{"compound": "cuprite (Cu2O)", "system": "V_Cu defect, net magnetization 1 μB (q = 0), 0 μB (q = -1), metastable geometry for q = 0", "method": "HISS", "remark": "such values missed their lab check", "vertical emission energy if radiative (electron capture at charge 0) [eV]": 2.26, "vertical photoionization energy (electron release from charge -1) [eV]": 2.48, "vertical emission energy if radiative (hole capture at charge -1) [eV]": 0.38, "vertical photoionization energy (hole release from charge 0) [eV]": 0.59}
{"compound": "wurtzite AlN", "space_group": "P63mc, hexagonal", "system": "nearest-neighbor B_Al–H_i pair, total spin moment of 0 μB in the +1 charge state and 1 μB in the 0 charge state", "method": "HSE06 hybrid DFT", "remark": "one charge is never the lowest (negative U); such energies were too low in their lab check", "vertical emission energy if radiative (electron capture at charge +1) [eV]": 0.42, "vertical photoionization energy (electron release from charge 0) [eV]": 2.47, "vertical emission energy if radiative (hole capture at charge 0) [eV]": 3.12, "vertical photoionization energy (hole release from charge +1) [eV]": 5.17}
{"compound": "beta-Ga2O3", "space_group": "C2/m, monoclinic", "system": "P_O defect, on O bonded to 3 Ga at 1.91 Å on average, magnetization 1 μB per cell at charge +2 and 0 μB per cell at charge +1, not the lowest-energy form at charge +1", "method": "HSE06 hybrid DFT", "remark": "one charge is never the lowest (negative U); such energies were too low in their lab check", "vertical emission energy if radiative (electron capture at charge +2) [eV]": 0.89, "vertical photoionization energy (electron release from charge +1) [eV]": 3.22}
{"compound": "hexagonal GaN", "system": "nearest-neighbor V_Ga–F_i pair, total spin moment of 2 μB in the 0 charge state and 1 μB in the -1 charge state", "method": "HSE06 hybrid DFT", "remark": "the same atoms are lower as another defect; the spin is unsure; such energies were too low in their lab check", "vertical emission energy if radiative (electron capture at charge 0) [eV]": 1.05, "vertical photoionization energy (electron release from charge -1) [eV]": 2.16, "vertical emission energy if radiative (hole capture at charge -1) [eV]": 1.06, "vertical photoionization energy (hole release from charge 0) [eV]": 2.16}
{"compound": "anatase TiO2", "space_group": "I41/amd, tetragonal", "system": "Co_Ti defect, net magnetization 1 μB (q = 0), 2 μB (q = -1), metastable geometry for q = -1", "method": "DD-r2SCAN", "remark": "the same atoms are lower as another defect; a lower electronic state was found; such values missed their lab check", "vertical emission energy if radiative (electron capture at charge 0) [eV]": 1.38, "vertical photoionization energy (electron release from charge -1) [eV]": 3.33}
{"compound": "ordered Hf0.5Zr0.5O2", "space_group": "Pc, monoclinic", "system": "nearest-neighbor V_O–V_O pair, O site with Hf×2, Zr×1 at ⟨d⟩ = 2.11 Å plus O site with Hf×2, Zr×2 at ⟨d⟩ = 2.19 Å, spin moment 1 μB at q = +3, 0 μB at q = +2, metastable configuration for q = +3", "method": "HISS", "remark": "one charge is never the lowest (negative U); the pair isn't bound at some charges; such values missed their lab check", "vertical emission energy if radiative (electron capture at charge +3) [eV]": 1.26, "vertical photoionization energy (electron release from charge +2) [eV]": 3.37}
{"compound": "monoclinic ZrO2", "space_group": "P21/c", "system": "Pb on Zr's site, net spin 0 μB at charge 0 and 1 μB at charge -1", "method": "r2SCAN meta-GGA", "remark": "one charge is never the lowest (negative U); the host also self-traps holes; such energies were too low in their lab check", "vertical emission energy if radiative (hole capture at charge -1) [eV]": 1.48, "vertical photoionization energy (hole release from charge 0) [eV]": 3.50}
{"compound": "zinc-blende InP", "system": "Sb_In defect, total spin moment of 1 μB in the +1 charge state and 0 μB in the 0 charge state", "method": "DD-r2SCAN", "remark": "such values missed their lab check", "vertical emission energy if radiative (electron capture at charge +1) [eV]": 0.11, "vertical photoionization energy (electron release from charge 0) [eV]": 0.49, "vertical emission energy if radiative (hole capture at charge 0) [eV]": 0.99, "vertical photoionization energy (hole release from charge +1) [eV]": 1.37}
{"compound": "InGaZnO4", "space_group": "P2/m", "system": "Li on Zn's site next to N on O's site, with its cations ordered, on the O site with 2 Ga + 2 Zn neighbours at a mean 2.03 Å, net spin 2 μB at charge +2 and 1 μB at charge +1, in a metastable form at charge +1", "method": "HSE06 hybrid DFT", "remark": "one charge is never the lowest (negative U); such energies were too low in their lab check", "vertical emission energy if radiative (electron capture at charge +2) [eV]": 0.35, "vertical photoionization energy (hole release from charge +2) [eV]": 2.67}
{"compound": "2H-WSe2", "space_group": "P63/mmc", "system": "vacancy of W, net spin 2 μB at charge 0 and 3 μB at charge -1, in a metastable form at charge 0", "method": "DD-r2SCAN", "remark": "the spin is unsure; such values missed their lab check", "vertical emission energy if radiative (electron capture at charge 0) [eV]": 0.94, "vertical photoionization energy (electron release from charge -1) [eV]": 1.10, "vertical emission energy if radiative (hole capture at charge -1) [eV]": 0.34, "vertical photoionization energy (hole release from charge 0) [eV]": 0.51}
{"compound": "4H-SiC", "system": "nearest-neighbor Ge_Si–Mg_Si pair, at the h site of Si and the k site of Si, spin moment 3 μB in charge state +1 and 2 μB in charge state 0", "method": "HISS", "remark": "the pair isn't bound at some charges; such values missed their lab check", "vertical emission energy if radiative (electron capture at charge +1) [eV]": 2.70, "vertical photoionization energy (electron release from charge 0) [eV]": 3.53, "vertical emission energy if radiative (hole capture at charge 0) [eV]": 0.15, "vertical photoionization energy (hole release from charge +1) [eV]": 0.98}
{"compound": "zinc-blende GaP", "system": "Ir_Ga defect, total spin moment of 1 μB in the +1 charge state and 0 μB in the 0 charge state", "method": "DD-r2SCAN", "remark": "the spin is unsure; a lower electronic state was found; such values missed their lab check", "vertical emission energy if radiative (electron capture at charge +1) [eV]": 1.39, "vertical photoionization energy (electron release from charge 0) [eV]": 1.88, "vertical emission energy if radiative (hole capture at charge 0) [eV]": 0.47, "vertical photoionization energy (hole release from charge +1) [eV]": 0.96}
{"compound": "c-BN", "system": "Fe_B defect, net magnetization 0 μB (q = +1), 1 μB (q = 0), metastable geometry for q = 0", "method": "r2SCAN meta-GGA", "remark": "such energies were too low in their lab check", "vertical emission energy if radiative (electron capture at charge +1) [eV]": 2.69, "vertical photoionization energy (electron release from charge 0) [eV]": 3.75, "vertical emission energy if radiative (hole capture at charge 0) [eV]": 1.25, "vertical photoionization energy (hole release from charge +1) [eV]": 2.30}
{"compound": "baddeleyite-type HfO2", "system": "nearest-neighbor V_O–V_O pair, 4-fold Hf-coordinated O site (mean distance 2.20 Å) and 3-fold Hf-coordinated O site (mean distance 2.08 Å), total magnetic moment 1 μB for q = +1 and 0 μB for q = 0", "method": "DD-r2SCAN", "remark": "such values missed their lab check", "vertical emission energy if radiative (electron capture at charge +1) [eV]": 1.13, "vertical photoionization energy (electron release from charge 0) [eV]": 2.71}
{"compound": "zinc-blende GaAs", "space_group": "F-43m, cubic", "system": "C_i defect, net magnetization 1 μB (q = +1), 2 μB (q = 0), metastable geometry for q = +1", "method": "HSE06 hybrid DFT", "remark": "the spin is unsure; such energies were too low in their lab check", "vertical emission energy if radiative (electron capture at charge +1) [eV]": 0.97, "vertical photoionization energy (electron release from charge 0) [eV]": 1.26, "vertical emission energy if radiative (hole capture at charge 0) [eV]": 0.09, "vertical photoionization energy (hole release from charge +1) [eV]": 0.38}
{"compound": "C", "space_group": "Fd-3m", "system": "Be on C's site next to O on C's site, net spin 1 μB at charge -1 and 0 μB at charge -2", "method": "HSE06 hybrid DFT", "remark": "such energies were too low in their lab check", "vertical emission energy if radiative (electron capture at charge -1) [eV]": 0.52, "vertical photoionization energy (electron release from charge -2) [eV]": 0.99, "vertical emission energy if radiative (hole capture at charge -2) [eV]": 4.30, "vertical photoionization energy (hole release from charge -1) [eV]": 4.78}
{"compound": "cubic Y2O3", "space_group": "Ia-3", "system": "F on O's site, net spin 0 μB at charge +1 and 1 μB at charge 0", "method": "DD-r2SCAN", "remark": "the host also self-traps holes; such values missed their lab check", "vertical emission energy if radiative (hole capture at charge 0) [eV]": 4.36}
{"compound": "diamond cubic Si", "system": "nearest-neighbor B_Si–Pt_Si pair, total spin moment of 0 μB in the +1 charge state and 1 μB in the 0 charge state", "method": "HSE06 hybrid DFT", "remark": "such energies were too low in their lab check", "vertical emission energy if radiative (electron capture at charge +1) [eV]": 0.78, "vertical photoionization energy (electron release from charge 0) [eV]": 0.94, "vertical emission energy if radiative (hole capture at charge 0) [eV]": 0.20, "vertical photoionization energy (hole release from charge +1) [eV]": 0.36}
{"compound": "sinoite (Si2N2O)", "system": "O_N defect, net magnetization 1 μB (q = 0), 0 μB (q = -1), metastable geometry for q = -1", "method": "HISS", "remark": "one charge is never the lowest (negative U); such values missed their lab check", "vertical emission energy if radiative (electron capture at charge 0) [eV]": 0.71, "vertical photoionization energy (electron release from charge -1) [eV]": 3.82, "vertical emission energy if radiative (hole capture at charge -1) [eV]": 3.61, "vertical photoionization energy (hole release from charge 0) [eV]": 6.72}
{"compound": "wurtzite ZnO", "space_group": "P63mc", "system": "N on O's site next to a vacancy of Zn, net spin 2 μB at charge -1 and 1 μB at charge -2", "method": "HSE06 hybrid DFT", "remark": "one charge is never the lowest (negative U); such energies were too low in their lab check", "vertical emission energy if radiative (electron capture at charge -1) [eV]": 0.19, "vertical photoionization energy (electron release from charge -2) [eV]": 1.77, "vertical emission energy if radiative (hole capture at charge -2) [eV]": 0.78, "vertical photoionization energy (hole release from charge -1) [eV]": 2.35}
{"compound": "bixbyite In2O3", "system": "nearest-neighbor Ti_In–V_In pair, 6-fold O-coordinated In site (mean distance 2.18 Å) and 6-fold O-coordinated In site (mean distance 2.19 Å), total magnetic moment 1 μB for q = -1 and 0 μB for q = -2, metastable configuration for q = -1", "method": "DD-r2SCAN", "remark": "one charge is never the lowest (negative U); such values missed their lab check", "vertical emission energy if radiative (electron capture at charge -1) [eV]": 0.26, "vertical photoionization energy (electron release from charge -2) [eV]": 2.59}
{"compound": "alpha-quartz GeO2", "system": "V_O defect, net magnetization 1 μB (q = +1), 0 μB (q = 0), metastable geometry for q = 0", "method": "HISS", "remark": "one charge is never the lowest (negative U); such values missed their lab check", "vertical emission energy if radiative (electron capture at charge +1) [eV]": 0.94, "vertical photoionization energy (electron release from charge 0) [eV]": 3.90, "vertical emission energy if radiative (hole capture at charge 0) [eV]": 3.01, "vertical photoionization energy (hole release from charge +1) [eV]": 5.97}
{"compound": "alpha-quartz SiO2", "space_group": "P3221", "system": "interstitial F, net spin 0 μB at charge +1 and 1 μB at charge 0, in a metastable form at charge +1", "method": "HISS", "remark": "the same atoms are lower as another defect; such values missed their lab check", "vertical emission energy if radiative (electron capture at charge +1) [eV]": 1.66, "vertical photoionization energy (hole release from charge +1) [eV]": 7.31}
{"compound": "α-Al2O3", "space_group": "R-3c, rhombohedral", "system": "As_O defect, total spin moment of 1 μB in the 0 charge state and 0 μB in the -1 charge state", "method": "HISS", "remark": "such values missed their lab check", "vertical emission energy if radiative (electron capture at charge 0) [eV]": 2.92, "vertical photoionization energy (electron release from charge -1) [eV]": 5.38, "vertical emission energy if radiative (hole capture at charge -1) [eV]": 4.07, "vertical photoionization energy (hole release from charge 0) [eV]": 6.53}
{"compound": "hexagonal La2O3", "space_group": "P-3m1", "system": "Ge on La's site, net spin 1 μB at charge 0 and 0 μB at charge -1, in a metastable form at charge 0", "method": "DD-r2SCAN", "remark": "one charge is never the lowest (negative U); the host also self-traps holes; such values missed their lab check", "vertical emission energy if radiative (hole capture at charge -1) [eV]": 1.64, "vertical photoionization energy (hole release from charge 0) [eV]": 4.31}
{"compound": "β-Si3N4", "space_group": "P63/m", "system": "Mg on Si's site next to Si on N's site, on the N site with 3 Si neighbours at a mean 1.73 Å, net spin 0 μB at charge +1 and 1 μB at charge 0", "method": "DD-r2SCAN", "remark": "such values missed their lab check", "vertical emission energy if radiative (electron capture at charge +1) [eV]": 2.43, "vertical photoionization energy (electron release from charge 0) [eV]": 4.45, "vertical emission energy if radiative (hole capture at charge 0) [eV]": 2.50, "vertical photoionization energy (hole release from charge +1) [eV]": 4.52}